[r²SCAN+rVV10] (2×2)-O/Ru(0001) with 1/4 ML of O at hcp sites, reaction WF6 → WF5* + F* (dissociative adsorption), 1.01 nm² simulation cell (remark: the saddle covers only part of the step): TS bond length of the W–F bond that is cleaved = 4.15 angstrom, lower bound on ν_imag at the transition state = 61 cm⁻¹
[r²SCAN+rVV10] W(110) whose terrace holds 8.0 F atoms per nm², etch step *WOF + *F → WOF2(g) (the W is an adatom, and takes F from the terrace), in-plane supercell area: 1.13 nm2 (remark: other bonds change too; the saddle may be that of another motion): interatomic W-F distance in the activated complex (bond made by the reaction) = 2.14 angstrom, W–F distance at the saddle point, shorter of two bonds broken by the reaction = 2.19 angstrom, r‡(W-F), longer of two cleaved bonds = 3.76 angstrom, minimum possible magnitude of the TS imaginary frequency = 69 cm⁻¹
[r²SCAN+rVV10] Mo(110) clean surface, reaction WF6 → WF5* + F* (dissociative adsorption), 1.12 nm² simulation cell (remark: other bonds change too; the saddle covers only a later part of the step): TS bond length of the W–F bond that is cleaved = 2.35 angstrom, lower bound on ν_imag at the transition state = 70 cm⁻¹